Calculated properties

compound; space group; case; functional; remark; result
α-quartz silicon(IV) oxide; -; (F_O + F_O) complex, charge state 0; r²SCAN; "such values missed their lab check; the frozen core may make Si's shifts 10 to 20% too large"; "initial-state shift in Si 2p core-electron binding energy (ΔCEBE) from its perfect-crystal value, for a single atom 1.2 Å from the defect center -0.20 eV; initial-state Si 2p BE shift vs. pristine bulk (one atom at 3.1 Å from the defect center, lower-valued of 2 distinct environments there) -0.43 eV; initial-state ΔE_B(Si 2p) w.r.t. perfect crystal (one atom at r = 3.1 Å from defect center, higher-valued of 2 site types at this r) 0.19 eV; initial-state shift in Si 2p core-electron binding energy (ΔCEBE) from its perfect-crystal value, for a single atom 4.4 Å from the defect center 0.15 eV"
diamond cubic Si; Fd-3m; As on Si's site next to interstitial C, charge -1; r²SCAN; "such values missed their lab check; one k-point can split like atoms by about 0.3 eV; the frozen core may make Si's shifts 10 to 20% too large"; "initial-state shift in Si 2p core-electron binding energy (ΔCEBE) from its perfect-crystal value, for a single atom 2.1 Å from the defect center -0.41 eV; initial-state shift in Si 2p core-electron binding energy (ΔCEBE) from its perfect-crystal value, for a single atom 2.4 Å from the defect center -0.32 eV; mean initial-state Si 2p binding energy shift of 2 atoms at 2.7 Å from the defect centre, relative to the pristine crystal -0.23 eV; initial-state shift in Si 2p core-electron binding energy (ΔCEBE) from its perfect-crystal value, for a single atom 3.3 Å from the defect center -0.17 eV; mean initial-state Si 2p binding energy shift of 2 atoms at 3.8 Å from the defect centre, relative to the pristine crystal -0.52 eV; mean initial-state Si 2p binding energy shift of 2 atoms at 3.9 Å from the defect centre, relative to the pristine crystal -0.32 eV"
4H-SiC; P63mc; interstitial Ru, 4H polytype, charge +2; r²SCAN; "such values missed their lab check; the frozen core may make Si's shifts 10 to 20% too large"; "mean initial-state Si 2p binding energy shift of 3 atoms at 2.2 Å from the defect centre, relative to the pristine crystal 1.54 eV; mean initial-state Si 2p binding energy shift of 3 atoms at 2.6 Å from the defect centre, relative to the pristine crystal 1.03 eV; mean initial-state Si 2p binding energy shift of 3 atoms at 3.6 Å from the defect centre, relative to the pristine crystal 0.73 eV"
zinc-blende SiGe; -; Cd_Si, ordered alloy, q = -2; r²SCAN; "such values missed their lab check; one k-point can split like atoms by about 0.3 eV; the frozen core may make Si's shifts 10 to 20% too large"; "mean initial-state Si 2p binding energy shift of 6 atoms at 3.9 Å from the defect centre, relative to the pristine crystal -0.56 eV; mean initial-state Si 2p binding energy shift of 6 atoms at 4.0 Å from the defect centre, relative to the pristine crystal -0.56 eV"
beta-trisilicon tetranitride; #176; (Si_N + Al_Si) complex, charge state +2, at the N site with 3 Si neighbors at 1.73 Å; r²SCAN; "such values missed their lab check; the frozen core may make Si's shifts 10 to 20% too large"; "initial-state shift in Si 2p core-electron binding energy (ΔCEBE) from its perfect-crystal value, for a single atom 1.4 Å from the defect center 0.89 eV; initial-state shift in Si 2p core-electron binding energy (ΔCEBE) from its perfect-crystal value, for a single atom 2.7 Å from the defect center 1.61 eV; initial-state shift in Si 2p core-electron binding energy (ΔCEBE) from its perfect-crystal value, for a single atom 2.9 Å from the defect center 1.69 eV; initial-state Si 2p BE shift vs. pristine bulk (one atom at 3.1 Å from the defect center, lower-valued of 2 distinct environments there) 0.58 eV; initial-state ΔE_B(Si 2p) w.r.t. perfect crystal (one atom at r = 3.1 Å from defect center, higher-valued of 2 site types at this r) 0.68 eV; initial-state Si 2p BE shift vs. pristine bulk (one atom at 3.2 Å from the defect center, lower-valued of 2 distinct environments there) 0.42 eV"
sinoite (disilicon dinitride oxide); -; C_N, charge state -1; r²SCAN; "such values missed their lab check; the frozen core may make Si's shifts 10 to 20% too large"; "mean initial-state Si 2p binding energy shift of 3 atoms at 1.7 Å from the defect centre, relative to the pristine crystal -1.58 eV; initial-state shift in Si 2p core-electron binding energy (ΔCEBE) from its perfect-crystal value, for a single atom 3.1 Å from the defect center -0.68 eV; initial-state shift in Si 2p core-electron binding energy (ΔCEBE) from its perfect-crystal value, for a single atom 3.3 Å from the defect center -0.67 eV"
zirconium(IV) silicate; #141; Al_Si, charge state -1; r²SCAN; "such values missed their lab check; the frozen core may make Si's shifts 10 to 20% too large"; initial-state shift in Si 2p core-electron binding energy (ΔCEBE) from its perfect-crystal value, for a single atom 3.6 Å from the defect center -0.24 eV
zircon-type hafnium(IV) silicate; -; (V_O + N_O) complex, charge state +1; r²SCAN; such values missed their lab check; "initial-state shift in Si 2p core-electron binding energy (ΔCEBE) from its perfect-crystal value, for a single atom 1.7 Å from the defect center -0.01 eV; average initial-state O 1s core-level shift (CLS, binding-energy scale) from pristine bulk for 2 atoms in the shell 2.5 Å from the defect center, lower in value of the shell's 2 environments -0.04 eV; mean O 1s BE shift vs. defect-free bulk in the initial-state approximation (2 atoms 2.5 Å from the defect centre, higher-valued of 2 groups at this distance) 0.18 eV; initial-state shift in O 1s core-electron binding energy (ΔCEBE) from its perfect-crystal value, for a single atom 2.9 Å from the defect center 0.53 eV; initial-state shift in O 1s core-electron binding energy (ΔCEBE) from its perfect-crystal value, for a single atom 3.2 Å from the defect center 0.39 eV; initial-state shift in O 1s core-electron binding energy (ΔCEBE) from its perfect-crystal value, for a single atom 3.5 Å from the defect center 1.05 eV"